{"compound": "Ac2SnO2S3", "space_group": "Pnma", "method": "r2SCAN", "ΔH_f [eV per atom]": -2.4}
{"compound": "Fe₆Ni₂N", "space_group": "I4/mmm", "method": "PBE", "atomic volume [Å^3/atom]": 11}
{"compound": "Ba2Ag2BiSb", "space_group": "P-6m2", "method": "PBE", "ΔH_f [eV per atom]": -0.7}
{"compound": "Li₂ThN₂", "space_group": "P3̄m1", "method": "HSE06, on the structure from r²SCAN, of the electrons alone, at long wavelengths", "refractive index from the HSE06 hybrid functional": 2.430, "Δn (HSE06)": 0.346}
{"compound": "LiMnTiI₆", "space_group": "P312", "method": "r²SCAN+U+rVV10", "theoretical density [g/cm^3]": 5.01, "energy above the convex hull of competing phases [meV/atom]": 71}
{"compound": "ZnFe₂TcO₆", "space_group": "R3", "method": "r²SCAN+U", "ΔH_f [eV per atom]": -1.7}
{"compound": "CsNaSnO3", "space_group": "Cmcm", "method": "r²SCAN+rVV10", "atomic volume [Å^3/atom]": 17}
{"compound": "CoFe₂GeO₆", "space_group": "R3", "system": "start: HSE06", "method": "DFT (HSE06)", "HSE06 generalized Kohn–Sham gap underlying the G₀W₀ calculation [eV]": 2.41}
{"compound": "layered LiFeO2", "space_group": "R-3m", "method": "HSE06", "ΔH_f [eV per atom]": -1.9, "experiment": "LiFeO2 (cubic, Fm-3m): formation enthalpy -769 kJ/mol, or -1.993 eV/atom (298 K)"}
{"compound": "CaLaAl₂", "space_group": "P2₁/m", "method": "r2SCAN", "ΔH_f [eV per atom]": -0.4}
{"compound": "CsCuCl₂", "space_group": "Immm", "system": "non-spin-polarized", "method": "r2SCAN", "atomic volume [Å^3/atom]": 29}
{"compound": "LiCuFe₂O₄", "space_group": "Pm", "method": "r²SCAN linear response", "width of the magnon spectrum calculated by linear response [meV]": 140, "Weiss temperature from linear-response exchange parameters [K]": -1132, "spin-wave speed c from linear-response exchange parameters [km s⁻¹]": 45.4}
{"compound": "CoNi₂Al₄", "space_group": "P4/mmm", "method": "r2SCAN", "cohesion energy [eV per atom]": 4.57, "electronic density of states at the Fermi level N(E_F) [per eV per atom]": 0.321}
{"compound": "KTh₂SbTe₃", "space_group": "Cc", "method": "r²SCAN+rVV10", "net magnetization [μB per atom]": 0.0}
{"compound": "CoCrHTeO₆", "space_group": "Pc", "method": "r²SCAN+U", "calculated minimum direct band gap [eV]": 2.22}
{"compound": "YbGaAl", "space_group": "P6₃/mmc", "method": "r2SCAN", "theoretical density [g/cm^3]": 7.33, "energy above the convex hull of competing phases [meV/atom]": 39, "cohesion energy [eV per atom]": 3.36, "electronic density of states at the Fermi level N(E_F) [per eV per atom]": 0.66}